Computed values

CaMgS2 [R-3m]
functional: G0W0@r2SCAN, before the exciton
computed G₀W₀ quasiparticle gap (excitonic effects neglected): 4.80 eV